Simulation summary

CsNbB2O6 (Pmn21, No. 31)
functional: DFT-r2SCAN
electronic permittivity: 3.29

AgIn2S3Br (Imm2, No. 44)
functional: DFT-r2SCAN
net magnetic moment: 0.0 μB/atom